Task: estimate the r²SCAN+D3(BJ) result for the (110) surface plane of LiBi₃O₄At₂ (space group Amm2) (5.9 Å film).
Answer: ionization potential 4.7 eV

Q: What does DFT-PBEsol give for the (112̄0) surface plane of CsAcS₂ (space group R3̄m) (8.9 Å film)?
A: The ionization potential is 4.1 eV.

Task: estimate the HISS result for the (100) surface plane of RaBe₂P₂ (space group I4/mmm) (11.3 Å film).
Answer: ionization potential 4.4 eV

Q: What does DFT-HSE06 give for the (100) surface plane of Pb₂SnS₃ (space group Immm) (4.1 Å film)?
A: The ionization potential is 5.2 eV.

Q: What does DFT-PBEsol give for the (100) surface plane of Ca₂AsH (space group P4/nmm) (8.7 Å film)?
A: The ionization potential is 2.9 eV.

Task: estimate the DFT-HSE06 result for the (001) surface plane of BaAg₂GeS₄ (space group I222) (4.0 Å film).
Answer: ionization potential 6.3 eV

Task: estimate the DFT-HSE06 result for the (101̄1) surface plane of SrO (space group P6₃/mmc) (11.9 Å film).
Answer: ionization potential 5.3 eV

Task: estimate the HISS+SOC result for a two-dimensional crystal of ScSe₂ (space group P1̄) (1 layer).
Answer: ionization potential 7.0 eV

Task: estimate the r²SCAN+D3(BJ)-ATM result for the (010) surface plane of Sc₂Se₃ (space group P2₁/m) (9.5 Å film).
Answer: ionization potential 5.8 eV

Task: estimate the r²SCAN+D4 result for the (110) surface plane of AuAlS₂ (space group P2/c) (9.4 Å film).
Answer: ionization potential 6.0 eV

Task: estimate the DFT-HSE06 result for the (110) surface plane of Mg₂MnGaN₄ (space group Pmn2₁) (8.5 Å film).
Answer: ionization potential 4.8 eV

Task: estimate the r²SCAN+D3(BJ) result for a two-dimensional crystal of HfZrSSe₃ (space group Cm) (1 layer).
Answer: ionization potential 6.1 eV